{"formula": "cubic Ba₄Te₃O", "sg": "Pm3̄m", "xc": "TPSS", "effective mass of electrons [m_e]": 0.38}
{"formula": "tetragonal KLi₂SbS₄", "sg": "I4̄2m", "xc": "GGA-PBEsol", "effective mass of electrons [m_e]": 0.63}
{"formula": "Cs2HgSnS4", "sg": "C2", "xc": "AK13", "effective mass of electrons [m_e]": 0.98}
{"formula": "trigonal Zr₃S₂Se₄", "sg": "P3m1", "xc": "TASK", "effective mass of electrons [m_e]": 0.60}
{"formula": "cubic NaCdCl₃", "sg": "Pm3̄m", "xc": "GGA-PBEsol", "effective mass of electrons [m_e]": 0.24}
{"formula": "trigonal KNaZn₂P₂", "sg": "P3̄m1", "xc": "SOGGA", "effective mass of electrons [m_e]": 0.14}
{"formula": "orthorhombic CaAl₂Te₄", "sg": "Cccm", "xc": "r²SCAN", "effective mass of electrons [m_e]": 0.32}
{"formula": "Ag3SO4F", "sg": "P-43m", "xc": "GGA-PBEsol", "effective mass of electrons [m_e]": 0.41}
{"formula": "tetragonal Mg₂CdZnSe₄", "sg": "P4̄2m", "xc": "GGA-PBEsol", "effective mass of electrons [m_e]": 0.13}
{"formula": "orthorhombic H₅NCl₂", "sg": "Imm2", "xc": "r2SCAN+D3(BJ)", "effective mass of electrons [m_e]": 0.46}
{"formula": "monoclinic AlGa₃SiO₈", "sg": "Cm", "xc": "r²SCAN", "effective mass of electrons [m_e]": 0.35}
{"formula": "trigonal lithium aluminum disulfide (LiAlS₂)", "sg": "P3̄m1", "xc": "AM05", "effective mass of electrons [m_e]": 0.43}
{"formula": "orthorhombic ScGaAl₃As₅", "sg": "Imm2", "xc": "r²SCAN", "remark": "doubtful", "effective mass of electrons [m_e]": 1.49}
{"formula": "rhombohedral Ir₄Bi₄SeS₃", "sg": "R3", "xc": "GGA-PBEsol", "effective mass of electrons [m_e]": 0.39}
{"formula": "orthorhombic Cd₂PbSe₂S₂", "sg": "Fmm2", "xc": "r²SCAN", "effective mass of electrons [m_e]": 0.17}
{"formula": "tetragonal LiZnPSe₄", "sg": "I4̄", "xc": "r²SCAN", "effective mass of electrons [m_e]": 1.03}